formula & symmetry & case & theory & electron-phonon coupling λ \\
\hline
trigonal CuTi$_2$BSe$_2$ & P3m1 & spin-orbit: if heavy & linear response in r2SCAN & 0.32 \\
cubic TaNb$_3$C$_4$ & Pm$\bar{3}$m & - & linear response in PBEsol & 0.78 \\
tetragonal BaCu$_2$Zn$_9$ & I4$_1$/amd & - & linear response in r2SCAN & 0.36 \\
orthorhombic Nb$_2$Ge & Cmce & - & linear response in r2SCAN & 0.83 \\